DFT results

compound; space group; case; theory; remark; result
HZO; Pc, no. 7; yttrium substituting for hafnium adjacent to yttrium substituting for zirconium, polar orthorhombic phase, Hf and Zr in alternate (001) planes, charge 0; r²SCAN; -; "q_Bader(O) for one atom 1.2 Å from the defect center -1.34 e; q_Bader(O) for one atom 1.8 Å from the defect center -1.35 e; q_Bader(O) for one atom 2.4 Å from the defect center -1.33 e; mean Bader charge on 2 O atoms at 2.8 Å from the defect centre -1.35 e; q_Bader(O) for one atom 2.9 Å from the defect center -1.33 e; q_Bader(O) for one atom 3.0 Å from the defect center -1.36 e"
the gas-phase ligand exchange Hf(CH3)2I2 + Al(CH3)3 → Hf(CH3)3I + Al(CH3)2I; -; -; collision-limit rate theory on r2SCAN-D4//ωB97X-D3(BJ); "not checked against measurements; no saddle was found, and the real rate may be far lower"; "decadic logarithm of an upper limit on the reaction rate constant in cm³ per molecule per second at 100 °C in the high-pressure limit -12.9; decadic logarithm of an upper limit on the reaction rate constant in cm³ per molecule per second at 200 °C in the high-pressure limit -12.0; decadic logarithm of an upper limit on the reaction rate constant in cm³ per molecule per second at 300 °C in the high-pressure limit -11.4; decadic logarithm of an upper limit on the reaction rate constant in cm³ per molecule per second at 400 °C in the high-pressure limit -11.0"
beta-silicon nitride; P63/m, no. 176; silicon-on-nitrogen antisite adjacent to a silicon-on-nitrogen antisite, charge +1, spin 1/2, on the N site with 3 Si at a mean 1.73 Å and the N site with 3 Si at a mean 1.73 Å, about C3 symmetry, nucleus: N with 3 Si at 1.72 Å, 6.01 Å from the atom with the most spin; HSE06; this charge is never the stable one; "nitrogen-14 hyperfine interaction tensor eigenvalue closest to zero 0.73 MHz; ¹⁴N A-tensor eigenvalue of intermediate magnitude 0.73 MHz; largest-magnitude principal value of the ¹⁴N hyperfine tensor 1.27 MHz; part of the ¹⁴N hyperfine constant a_iso due to core-electron spin polarization -0.15 MHz"
CoCp(CO)2 adsorbed on Ge(100)-(2×1), with one OH and one H on each dimer, and every OH on the same side of the row; -; coverage 0.78 per nm², intact; ωB97M-V//r2SCAN+rVV10; "not checked against measurements; at best metastable, as a reacted form is lower in r2SCAN+rVV10"; energy of adsorption, negative when adsorption is favorable -0.61 eV
Al; Fm-3m; Mo migration by the vacancy mechanism, on Al's site, paired with a vacancy of Al; r²SCAN; not checked against measurements; "activation energy for migration in three dimensions 2.40 eV; highest saddle-point energy for solute jumps, relative to the most stable solute–vacancy pair 2.40 eV; Eb(solute–vacancy), with Eb > 0 for attraction -0.04 eV"
Si dangling bond bonded to two Si atoms and one Ge atom near the SiO2/strained Si0.75Ge0.25(110) interface, Si0.75Ge0.25 at the in-plane lattice constant of Si; -; 0.8 Å into the Si0.75Ge0.25 from interface 2, total charge +1, reaction: Si-H + H on an anion → bare Si + H2; r2SCAN + harmonic transition-state theory; "one path at one site in one model; the H2 is bound to the site; only H's modes are counted; no tunnelling; the same calculation in HSE06 missed its lab check"; "kinetic isotope effect on the reverse rate constant, kH/kD, at 125 °C 1.8; kinetic isotope effect on the reverse rate constant, kH/kD, at 400 °C 1.7"
monoclinic ZrO2; P21/c; Ir on Zr's site, charge -2, spin 1/2, about C1 symmetry, nucleus: O with 1 Ir at 1.93 Å and 2 Zr at 2.03 to 2.14 Å, 1.93 Å from the atom with the most spin; r2SCAN on HSE06 geometries; "this charge is never the stable one; in a test radical the isotropic part was over 25% off the all-electron value"; "¹⁷O A_iso -11.6 MHz; ¹⁷O anisotropic HFCC A_aniso (A∥ = A_iso + 2A_aniso) -16.9 MHz"
Ir(acac) adsorbed on Ir(100); -; acac: acetylacetonate; RPBE//rev-vdW-DF2; the same calculation in rev-vdW-DF2 missed its lab check; formation energy (reference phases: Ir(s), CH4(g), H2O(g), H2(g)) 6.78 eV
monoclinic IGZO; P2/m, no. 10; tungsten substituting for indium, Ga and Zn ordered in rows, charge +2, spin 1/2, on the In site with 6 O at a mean 2.19 Å, about Ci symmetry, nucleus: O with 1 Ga at 1.97 Å and 3 In at 2.17 to 2.27 Å, 3.95 Å from the atom with the most spin, mean of 2 alike; r2SCAN on HSE06 geometries; sensitive to the k-mesh; "CQ(¹⁷O) -1.58 MHz; atomic spin population (Voronoi partitioning) 0.007 electrons"
F-terminated Si(111) (one F per top-layer Si atom); -; "C atom (in C2H6AlCl; bonded to 3 H and Al; one of 2 alike) of reacted AlMe2Cl (turned into C2H6AlClF (with F from the slab, on Si)), coverage 0.87 per nm²"; PBEsol ΔSCF on r2SCAN+rVV10 geometries; "not checked against measurements; an idealized termination; other products may be lower"; C 1s core-level shift with respect to C bound to 3 H and Al in gaseous dimethylaluminum chloride -0.84 eV
cubic boron nitride; F-43m, no. 216; nitrogen vacancy, net spin 0 μB at charge +3 and 1 μB at charge +2; HSE06; such barriers missed their lab check, and real ones can be far lower; "classical hole-capture energy barrier from the crossing of the configuration-coordinate curves, initial charge +2 0.05 eV; nonradiative hole capture barrier in the Marcus approximation, charge state +2 before capture 0.05 eV"
SiH4* dissociation into SiH3* and H* on the Si-terminated (112) surface of tetragonal MoSi2 with 4.8 preadsorbed Cl atoms per nm²; -; 1.24 nm² cell; r2SCAN+rVV10//rev-vdW-DF2; "the same calculation in rev-vdW-DF2 missed its lab check on clean surfaces' barriers; the surface itself rearranges; the layer rearranges into a higher form than its reference, and a lower one may exist; the saddle has no imaginary mode on a rigid slab"; reverse activation energy relative to the separately adsorbed products 0.58 eV
amorphous Ga-Zn oxide (Ga:Zn = 1:1); -; "Zn atom (bonded to 4 O; 2.78 Å from the defect) at interstitial H (charge -1; as a hydroxyl; nearest metals Zn at 2.6 Å, Ga at 2.6 Å, Zn at 2.7 Å, Zn at 2.8 Å and Ga at 2.9 Å)"; r²SCAN; "such values missed their lab check; a learned potential made the glass; metals trap two of the electrons; the sign means little, as η is near 1"; "⁶⁷Zn quadrupolar coupling constant C_Q 28.7 MHz; EFG asymmetry parameter η 0.91"
amorphous In-Zn oxide (In:Zn = 1:2); -; 24 In atoms, defect-free, quenched sample 5; r²SCAN; "not checked against measurements; a learned potential made the glass"; "standard deviation of the initial-state In 1s core-level shift across atoms 0.32 eV; initial-state min(EB) − ⟨EB⟩ for In 1s -0.69 eV; highest initial-state In 1s core-level shift (CLS) with respect to the atoms' mean binding energy 0.79 eV"
α-cristobalite SiO2(101) with a single-silanol density of 4.9 nm⁻²; -; "band of the rock of CH3 bonded to C (mixed with the twist of CH2 bonded to C and Mo; the higher in wavenumber of 2 such; one mode per cell) at the reacting site after the step O-MoCl4* + AlEt3 → O-MoEtCl3* + AlEt2Cl (earlier: MoCl5 binds at O-H and loses Cl as HCl), 1.6 nm² cell"; r2SCAN+rVV10; "such values missed their lab check in r2SCAN+rVV10; the product may have lower forms"; "harmonic vibrational frequency 1226 cm⁻¹; harmonic wavenumber ν̃ of the deuterated analogue (D instead of H) 968 cm⁻¹"
cubic OsAl; Pm-3m, no. 221; diffusion of interstitial helium; r2SCAN+rVV10 + harmonic transition-state theory on rescaled r2SCAN geometries and vibrations; "not checked against measurements; most of the impurity would be trapped at vacancies, so a measured diffusivity would be lower"; "log10 diffusivity (m²/s, T = 100 °C) -15.2; log10 diffusivity (m²/s, T = 400 °C) -11.2; log10 diffusivity (m²/s, T = 800 °C) -9.4; activation energy for diffusion from the Arrhenius slope at 400 °C 0.65 eV; log10 D0 (D0 in m²/s, T = 400 °C) -6.3"
the reaction CH2NH* → CH2* + NH* on Al/Cu-terminated η2-CuAl(001) (axes b < c < a); -; -; optB88-vdW//rev-vdW-DF2; the same calculation in rev-vdW-DF2 missed its lab check; "activation energy from the adsorbed reactant 1.60 eV; ETS − E(gas-phase reactant) -0.70 eV"
cubic zirconium nitride; Fm-3m, no. 225; randomly distributed Cu_Zr substitutional defects, 12.0 per 100 lattice sites, or 24% of the Zr sites; LDA on PBEsol geometries; "the lattice partly rebuilt itself on relaxing; not fully relaxed"; DOS at EF 0.17 states/(eV atom)
6-cation-layer rutile (P42/mnm) SnO2(110) slab in vacuum; -; 2×1 cell, bare, doped with 2 Ga for Sn and 1 O vacancy per 43 Å² cell, dopants in the outermost cation layer; LDA on r2SCAN+rVV10 geometries; not checked against measurements; "solution energy (taking up β-Ga2O3 and giving off rutile SnO2) 0.385 eV per Ga; E_vac offset change vs. undoped film (dopant-side face − far face) 0.09 eV"
wurtzite CdSe (P6₃mc) in which 2.78% of the Cd sites hold Ga, a dopant density of 4.9×10²⁰ cm⁻³; -; periodic array of neutral dopants, at the undoped r2SCAN+rVV10 lattice, no spin-orbit coupling; LAK on r2SCAN geometries; not checked against measurements; "Fermi energy referenced to the CBM (RBA, dopant-free host, same electron density) 1.016 eV; N(EF) of the undoped host with rigid bands filled to the same electron concentration 1.1e+21 per eV per cm³"
a-InGaZnO (In:Ga:Zn = 2:1:2); -; "O atom (bonded to 2 In, 1 Ga and 1 Zn; 2.62 Å from the defect) at interstitial H (charge -1; as H on metal; nearest metals Zn at 1.7 Å, Zn at 1.8 Å, In at 3.0 Å, Ga at 3.0 Å and In at 3.2 Å)"; r²SCAN; "not checked against measurements; a learned potential made the glass; usually not the lowest form at this charge; without the cell's charged background, about 0.2 eV higher per unit of positive charge; with the core hole its sign may differ"; "O 1s BE shift (initial state only) vs. mean O BE of the defect-free film 0.17 eV; initial-state contribution to the O 1s binding energy shift, referenced to the same atom with no defect present -0.32 eV"
perovskite-type BaZrO3 co-doped on the Zr sublattice with 1 In and 1 Ta per 8 formula units; -; lowest arrangement found, stress-free, space group P-1; r2SCAN+rVV10; "not checked against measurements; its symmetry isn't settled"; "effective coordination number of Zr 6; max. Zr displacement from ideal site 0.00 Å; avg. bond distance for Ta 1.999 Å; shortest nearest-neighbour bond length at Ta sites 1.963 Å; effective coordination number of Ta 6; max. Ta displacement from ideal site 0.00 Å"
single Sn adatom at a type-A step edge (square microfacet) of Re(0001); -; -; transition-state theory on PBEsol with r2SCAN+rVV10's prefactor; "the same calculation in r2SCAN+rVV10 missed its lab check on barriers; only a scale, as the barrier is under 3 kT"; "adatom jump rate per path on the terrace at 25 °C 3.2e+11 s⁻¹; adatom jump rate per path on the terrace at 100 °C 4.1e+11 s⁻¹; adatom jump rate per path on the terrace at 250 °C 5.4e+11 s⁻¹; adatom jump rate per path on the terrace at 400 °C 6.3e+11 s⁻¹"
cubic yttrium oxide; Ia-3, no. 206; nitrogen substituting for oxygen adjacent to the yttrium vacancy, charge -3, spin 1/2, on the Y site with 6 O at a mean 2.28 Å, about C1 symmetry, nucleus: O with 4 Y at 2.22 to 2.38 Å, 2.89 Å from the atom with the most spin; PBEsol on HSE06 geometries; -; "¹⁷O A_iso -4.72 MHz; ¹⁷O anisotropic HFCC A_aniso (A∥ = A_iso + 2A_aniso) -4.56 MHz; CQ(¹⁷O) -1.05 MHz; atomic spin population (Voronoi partitioning) 0.030 electrons"